DFT results

r²SCAN gives YScAs₂O₈ (I-4m2) a calculated widest gap near the Fermi level of 4.650 eV and a calculated gap between filled and empty levels of 4.650 eV.

M06-SX predicts that AgPS (Pnma) has a calculated widest gap near the Fermi level of 1.076 eV and a calculated gap between filled and empty levels of 1.076 eV.

GGA-PBEsol gives Cs₄RuO₄ (I4/m) (remark: not the ground state; doubtful) a calculated widest gap near the Fermi level of 0.559 eV.

DD-r2SCANH predicts that the neutral Al vacancy (site 2 of 4) in ordered Ga₀.₁₂₅Al₀.₈₇₅As (Amm2) (64-atom simulation cell) has a calculated widest gap near the Fermi level of 1.152 eV, a net spin moment of the cell of 3 μB and a largest spin moment on one atom of 0.329 μB.